PBEsol run on orthorhombic GaIn3As4 in Pmn21 finished: lowest optical phonon at the zone centre (negative if imaginary) = 39.48 cm⁻¹
LDA run on Mo3Te2SSe3 in Cm finished: formation energy = -0.59 eV per atom
PBEsol run on tetragonal SnGeSe4 in P-42c finished: hole mass (harmonic mean over directions) = 0.210 m_e, shear modulus (Hill average) = 8.89 GPa, Young's modulus (Hill average) = 23.45 GPa, elastic constant C11 = 34.68 GPa, elastic constant C12 = 6.65 GPa
PBEsol+SOC run on tetragonal Ti3WAu2 in P4/mmm finished: density of states within about 0.2 eV of the Fermi level = 0.978 states/eV per atom, largest orbital moment on one atom, in size = 0.027 μB